* TiSn3S7Se [Cm], sheet, 1 layer: HSE06 electron affinity 5.71 eV
* gamma-GaSe, nanosheet, 2 layers thick: r²SCAN electron affinity 3.83 eV; vs experiment: GaSe (phase not stated): electron affinity = 3.35 eV